compound; space group; functional; ΔE_f [eV atom⁻¹]
LaBr2I; R-3m, #166; HSE06+D3(BJ); -2.17
Hf3S4Se2; P31m, #157; r2SCAN+D3(BJ); -1.78
SnZn2Ru4Ge; P4/mmm, #123; SevenNet-l3i5 (machine-learned potential); -0.09
Mg3SSeTe; Cm, #8; r²SCAN; -1.37